Computed values

- tetragonal Sc2TiGaC (P4/mmm): RPA@r2SCAN heat of formation -0.69 eV per atom
- tetragonal HfScAg8 (P4/m): r2SCAN+SOC heat of formation -0.10 eV per atom
- tetragonal KPt2P2 (I4/mmm): r2SCAN heat of formation -0.54 eV per atom
- tetragonal HfTi2Pt4Bi4 (I-42m): r2SCAN heat of formation -0.63 eV per atom
- cubic AuCdCuZn (F-43m): r2SCAN heat of formation -0.07 eV per atom
- orthorhombic ordered Sr0.5Ca0.5SnO3 (Pmc21): PBEsol heat of formation -2.33 eV per atom
- cubic ordered Hg0.25Cd0.75Se (P-43m): PET-OMat-S (machine-learned potential) heat of formation -0.51 eV per atom
- LiAu2Si (Fm-3m): RPA@r2SCAN heat of formation -0.19 eV per atom
- rhombohedral LiCo2IO6 (R3): RPA@r2SCAN heat of formation -0.92 eV per atom
- rhombohedral CaPbF6 (R-3): r2SCAN+D3(BJ) (remark: doubtful: it includes the strain energy of another functional's geometry) heat of formation -2.92 eV per atom
- SrWO3 (Pm-3m): TPSS (remark: doubtful: it includes the strain energy of another functional's geometry) heat of formation -2.36 eV per atom
- Ru2Ge (P-62m): OFR2 heat of formation 0.08 eV per atom
- hexagonal ZrWN2 (P-6): WC (remark: doubtful: it includes the strain energy of another functional's geometry) heat of formation -1.38 eV per atom
- Hf2SSe2Te (P3m1): LAK (remark: doubtful: it includes the strain energy of another functional's geometry) heat of formation -1.39 eV per atom
- tetragonal V2NbMo (P4/mmm): RPA@PBEsol (remark: doubtful: it includes the strain energy of another functional's geometry) heat of formation -0.02 eV per atom
- Ag3PdAl3 (I4mm): r2SCAN heat of formation -0.25 eV per atom